First-principles data

bare Ge(100) p(2×2) surface with tilted dimers, surface Ge atom (bonded to 3 Ge, and to Pt of the adsorbate; 0.2 Å below the adsorbate-free surface's top heavy atom; one of 2 alike) beside intact adsorbed Pt(MeCp)Me3, θ = 0.78 nm⁻² by r2SCAN ΔSCF on r2SCAN+rVV10 geometries (remark: its lab check passed, but had no case like this; partly dissociated, with a bond stretched by over 18%; a 3p hole stands in for the 3d one; at best metastable, as a reacted form is lower) -> core-level Ge 3d5/2 binding energy (from the vacuum level of the adsorbate-free surface, calibrated to one measured line) 33.21 eV, core-level Ge 3d5/2 binding-energy shift (relative to the substrate's own line) -0.59 eV, initial-state part of the Ge 3d5/2 shift (relative to the substrate's own line) -0.57 eV, final-state (screening) part of the Ge 3d5/2 shift (relative to the substrate's own line) -0.02 eV